DFT results

formula; space group; case; method; mean distance to the nearest neighbour [Å]; distance between the film's outermost nuclei [Å]; shortest distance between two atoms [Å]
InAl2N2As (11-20); P3m1, #156; 3.5-Å-thick slab; PBEsol; 1.943; 2.920; 1.797
Pb3STe2 (10-10); P-3m1, #164; 15.6-Å-thick slab; PBE; 3.001; 14.61; 2.784
Rb2CdCl4 (1 0 0); I4/mmm, #139; 10.4-Å-thick slab; PBEsol; 2.748; 8.299; 2.496
GeSi2N4 (0 1 0); P21/m, #11; 4.4-Å-thick slab; PBEsol; 1.700; 3.671; 1.616